| crystal | space group | method | remark | energy relative to the C2/m structure [meV/atom] |
|---|---|---|---|---|
| AsS2 | Pa-3 | LDA (VWN) | doubtful: it includes the strain energy of another functional's geometry | 240.4 |